{"formula": "unpassivated Cu(111) surface", "case": "reaction F* + SiMe3* → SiMe3F (ligand's removal by a reducing agent's fragment; following SiMe3F → SiMe3* + F*; the grafted Si is bonded to three Cu of the surface), 0.88 nm² cell", "xc": "r2SCAN+rVV10", "d(Si–F) at the TS (bond formed) [Å]": 2.00, "TS bond length r(Si–Cu), shortest of 3 bonds broken in the reaction [Å]": 2.65, "TS bond length r(Si–Cu), longest of 3 bonds broken in the reaction [Å]": 3.81, "TS bond length r(F–Cu), shortest of 3 bonds broken in the reaction [Å]": 2.12, "TS bond length r(F–Cu), longest of 3 bonds broken in the reaction [Å]": 3.04, "lower bound on the TS imaginary frequency [cm⁻¹]": 185}
{"formula": "β-Si3N4(0001) with 6.0 × 10¹⁴ Cl/cm² and 6.0 × 10¹⁴ NH/cm²", "case": "etch step (*N)2SiCl2 + HF(g) → (*N)SiCl2F + *NH (HF breaking the Si-N back bond; once the site has reacted with 1 HCl; the site also has a dative bond to *NH2), 1.50 nm² cell", "xc": "r2SCAN+rVV10", "Si-F distance at the transition state (a bond that the reaction forms) [Å]": 2.31, "N-H distance at the transition state (a bond that the reaction forms) [Å]": 1.35, "scissile F–H bond length in the transition structure [Å]": 1.12, "scissile Si–N bond length in the transition structure [Å]": 2.06, "TS imaginary frequency (lower bound) [cm⁻¹]": 496}
{"formula": "(2×1) Si(100) with one iodine atom chemisorbed on each atom of the surface dimers", "case": "etch step (*Si)2(*SiI)SiI + HF(g) → (*Si)2(*SiI)SiF + HI(g) (HF replacing I), 1.18 nm² cell", "xc": "r2SCAN+rVV10", "remark": "includes the strain of a crowded layer", "Si-F distance at the transition state (a bond that the reaction forms) [Å]": 1.87, "I-H distance at the transition state (a bond that the reaction forms) [Å]": 1.86, "scissile F–H bond length in the transition structure [Å]": 1.18, "scissile Si–I bond length in the transition structure [Å]": 2.90, "TS imaginary frequency (lower bound) [cm⁻¹]": 621}
{"formula": "SiO2 (amorphous, F coverage 4.1 nm⁻²)", "case": "etch step (*O)3SiF + CHF3(g) → (*O)2SiF2 + *OCHF2 (CHF3 breaking the Si-O back bond), at the Si that starts bonded to F at 1.56, O at 1.61, O at 1.62 and O at 1.64 Å, whose 1.64 Å bond breaks, 1.45 nm² cell", "xc": "r2SCAN+rVV10", "remark": "one patch of a glass that a learned potential made; one site of one small amorphous model; the surface is metastable, as it has a lower form", "Si-F distance at the transition state (a bond that the reaction forms) [Å]": 1.69, "O-C distance at the transition state (a bond that the reaction forms) [Å]": 2.38, "scissile F–C bond length in the transition structure [Å]": 2.32, "scissile Si–O bond length in the transition structure [Å]": 1.76, "TS imaginary frequency (lower bound) [cm⁻¹]": 220}